crystal  space group  system  method  calculated minimum direct band gap [eV]  experimental value
trigonal ordered In₀.₂₅Ga₀.₇₅P  P3m1, trigonal  -  revTPSS  0.980  -
tetragonal V₂ScYO₈  I4̄, tetragonal  (001)-plane biaxial strain: -1.5%  r²SCAN  2.968  -
LiCaCoH6  F-43m  +2% biaxial strain in the (110) plane, other dimensions held  PBE0  5.237  -
tetragonal GaAs (gallium monoarsenide)  P4₂/mnm, tetragonal  -  evGW0@r²SCAN  1.586  GaAs (zincblende, F-43m): band gap = 1.43 eV
orthorhombic AuKCsAs  Ama2, orthorhombic  -  HSE06  1.710  -
alpha-selenious anhydride  -  -  AK13  4.301  -
orthorhombic Al₃P₂As  C222, orthorhombic  -  LDA+SOC  1.326  -
trigonal CsGeSbI₆  P312, trigonal  -  PBEsol  2.361  -
Ga6Se5S  P3m1  -  HSE06+D3(BJ)  1.849  -
monoclinic CdGeAsSb  Cc, monoclinic  -  HSE06  0.303  -
MgCdSi2Sb4  I-4  -  HSE06  1.330  -
tetragonal InAgSiS₄  I4̄, tetragonal  constrained to the AgInSiSe₄ lattice  PBEsol  1.768  -